According to r2SCAN molecular dynamics, the recoil ejection of Mo from the surface of N/Mo(110) at a coverage of 4.8 atoms/nm² (Mo kicked along the outward surface normal, bonded to the surface by 10 Mo-Mo and 2 Mo-N bonds, 0.94 Å beneath the topmost atom, 0.84 nm² supercell, T = 0 K) (remark: not checked against measurements) has an estimated final outward KE of ejected Mo following a recoil of 10.45 eV of 0.18 eV, an estimated final outward KE of ejected Mo following a recoil of 11.03 eV of 1.11 eV and an estimated final outward KE of ejected Mo following a recoil of 12.3 eV of 3.02 eV.